Simulation summary

monoclinic TlKRb<sub>2</sub>I<sub>4</sub> (P2/m), -2.4% strain applied along the [100] axis by PET-MAD-S 1.6 (machine-learned potential) => energy relative to the unstrained structure 0.874 meV per atom, uniaxial stress (tension positive) -0.240 GPa
monoclinic ordered In<sub>0.5</sub>Ga<sub>0.25</sub>Al<sub>0.25</sub>As<sub>0.75</sub>P<sub>0.25</sub> (Cm), +2% biaxial (001) strain at constant perpendicular cell length by r2SCAN+SOC => energy relative to the unstrained structure 9.490 meV per atom, mean biaxial stress (tension positive) 2.932 GPa
orthorhombic Sn<sub>2</sub>PtCdO<sub>6</sub> (Cmmm), +1.5% strain applied along the [001] axis by MACE-MPA-0 (machine-learned potential) => energy relative to the unstrained structure 1.567 meV per atom, uniaxial stress (tension positive) 2.529 GPa
monoclinic Cd<sub>2</sub>CaCs<sub>2</sub>Se<sub>4</sub> (C2/m), -3% biaxial (010) strain at constant perpendicular cell length by DFT-PBEsol => energy relative to the unstrained structure 10.82 meV per atom, mean biaxial stress (tension positive) -2.011 GPa
tetragonal ordered Ag<sub>2</sub>AuTa<sub>0.5</sub>Nb<sub>0.5</sub>S<sub>4</sub> (P-4m2), biaxial ε<sub>∥</sub> = -1%, (001) plane by SevenNet-0+D3(BJ) (machine-learned potential) => energy relative to the unstrained structure 0.772 meV per atom, mean biaxial stress (tension positive) -0.481 GPa
rhombohedral ordered Hg<sub>0.2</sub>Zn<sub>0.8</sub>Se<sub>0.4</sub>Te<sub>0.6</sub> (R3m), [11-20] axis strained by +2.4%, remaining dimensions unchanged by DFT-PBEsol => energy relative to the unstrained structure 3.726 meV per atom, uniaxial stress (tension positive) 1.849 GPa
Co2N (Pnnm), +2.4% biaxial strain in the (001) plane by PET-OMAD-S (machine-learned potential) => energy relative to the unstrained structure 11.86 meV per atom, mean biaxial stress (tension positive) 8.835 GPa
monoclinic Cd<sub>2</sub>ZnC<sub>3</sub>N<sub>6</sub> (C2/m), biaxial ε<sub>∥</sub> = -1%, (010) plane by PET-MAD-S 1.6 (machine-learned potential) => energy relative to the unstrained structure 1.614 meV per atom, mean biaxial stress (tension positive) -2.131 GPa
orthorhombic ordered Mg<sub>0.25</sub>Zn<sub>0.75</sub>O (Cmmm), -1.6% strain applied along the [100] axis by DFT (r2SCAN) => energy relative to the unstrained structure 1.762 meV per atom, uniaxial stress (tension positive) -3.730 GPa
Ca4SSe3 (Cmmm), -3.6% biaxial strain in the (001) plane by PET-OMAD-S (machine-learned potential) => energy relative to the unstrained structure 23.13 meV per atom, mean biaxial stress (tension positive) -4.445 GPa
WMo2Se2Te4 (P-6m2), -4.5% biaxial strain in the (0001) plane, other dimensions held by rVV10 => energy relative to the unstrained structure 56.95 meV per atom, mean biaxial stress (tension positive) -8.824 GPa
BeCdSe2 (Cm), -2.25% biaxial strain in the (010) plane by DFT (r2SCAN) => energy relative to the unstrained structure 9.050 meV per atom, mean biaxial stress (tension positive) -2.908 GPa
tetragonal Mg<sub>3</sub>BN<sub>3</sub> (P4/mmm), applied [110]–[001] shear of +1.2% by OFR2 => energy relative to the unstrained structure 0.098 meV per atom, shearing stress 0.217 GPa
trigonal ordered Ge<sub>0.5</sub>Sn<sub>0.5</sub>S<sub>1.5</sub>Te<sub>0.5</sub> (P3m1), biaxial ε<sub>∥</sub> = -1.5%, (0001) plane by rVV10 (remark: doubtful) => energy relative to the unstrained structure 1.880 meV per atom
cubic SnMoO<sub>4</sub> (P2<sub>1</sub>3), +3% biaxial (001) strain at constant perpendicular cell length by PET-OMat-S (machine-learned potential) => energy relative to the unstrained structure 1.869 meV per atom, mean biaxial stress (tension positive) 0.482 GPa
hexagonal AcCsSe<sub>2</sub> (P6<sub>3</sub>/mmc), +1.6% biaxial (11-20) strain at constant perpendicular cell length by MACE-MPA-0 (machine-learned potential) => energy relative to the unstrained structure 3.721 meV per atom, mean biaxial stress (tension positive) 0.917 GPa
Ga8TeSe7 (P3m1), +1.5% uniaxial strain along [11-20] by rVV10 => energy relative to the unstrained structure 1.318 meV per atom, uniaxial stress (tension positive) 1.031 GPa
scheelite-type VYO<sub>4</sub>, +2% strain applied along the [001] axis by PET-OMat-S (machine-learned potential) => energy relative to the unstrained structure 2.017 meV per atom, uniaxial stress (tension positive) 2.639 GPa
diamond (C), applied [110]–[001] shear of +4.5% by DFT-PBEsol => energy relative to the unstrained structure 20.36 meV per atom, shearing stress 25.77 GPa
InSn (P4/mmm), -1% uniaxial strain along [100] by DFT-PBEsol (remark: doubtful: the k-mesh, or the interpolation on it, may be too coarse) => energy relative to the unstrained structure 0.610 meV per atom, uniaxial stress (tension positive) -0.878 GPa
RbK2LaBr6 (R3), +1% biaxial strain in the (0001) plane, other dimensions held by DFT-PBEsol => energy relative to the unstrained structure 0.790 meV per atom, mean biaxial stress (tension positive) 0.305 GPa
δ-WN (P-6m2), +2% biaxial strain in the (10-10) plane, other dimensions held by SevenNet-0 (machine-learned potential) => energy relative to the unstrained structure 22.04 meV per atom, mean biaxial stress (tension positive) 16.24 GPa
cubic Ag<sub>3</sub>Pt (Pm-3m), biaxial ε<sub>∥</sub> = -1%, (111) plane by PET-OMAD-S (machine-learned potential) => energy relative to the unstrained structure 2.556 meV per atom, mean biaxial stress (tension positive) -2.643 GPa
orthorhombic BaSi<sub>2</sub>, +1.6% biaxial (010) strain at constant perpendicular cell length by SG4 => energy relative to the unstrained structure 3.162 meV per atom, mean biaxial stress (tension positive) 1.155 GPa
tetragonal BaO2 (I4/mmm), +3% shear strain between [001] and [110] by OFR2 => energy relative to the unstrained structure 1.391 meV per atom, shearing stress 0.922 GPa
cuprite (Cu<sub>2</sub>O), biaxial ε<sub>∥</sub> = +3%, (110) plane by DFT (r2SCAN) => energy relative to the unstrained structure 3.235 meV per atom, mean biaxial stress (tension positive) 1.520 GPa
CdSiP2 (I-42d), +2% biaxial strain in the (100) plane by SevenNet-l3i5 (machine-learned potential) => energy relative to the unstrained structure 4.403 meV per atom, mean biaxial stress (tension positive) 1.599 GPa
cubic HgBe<sub>3</sub>Te<sub>4</sub> (P-43m), biaxial ε<sub>∥</sub> = +1.5%, (110) plane by DFT-PBEsol => energy relative to the unstrained structure 3.713 meV per atom, mean biaxial stress (tension positive) 1.577 GPa
rock-salt GaN (Fm-3m), [001] axis strained by +2%, remaining dimensions unchanged by rSCAN => energy relative to the unstrained structure 4.578 meV per atom, uniaxial stress (tension positive) 7.753 GPa
tetragonal MnCrCaP<sub>2</sub> (I-4m2), biaxial ε<sub>∥</sub> = +3%, (100) plane by DFT (r2SCAN) (remark: doubtful) => energy relative to the unstrained structure 12.62 meV per atom, mean biaxial stress (tension positive) 4.016 GPa
trigonal Se (P3121), -3% biaxial strain in the (10-10) plane by PBEsol+D3(BJ) => energy relative to the unstrained structure 12.58 meV per atom, mean biaxial stress (tension positive) -2.804 GPa
monoclinic Sr<sub>6</sub>S<sub>5</sub>Se (C2/m), biaxial ε<sub>∥</sub> = +1.5%, (001) plane by r2SCAN+D3(BJ)-ATM => energy relative to the unstrained structure 3.635 meV per atom, mean biaxial stress (tension positive) 1.376 GPa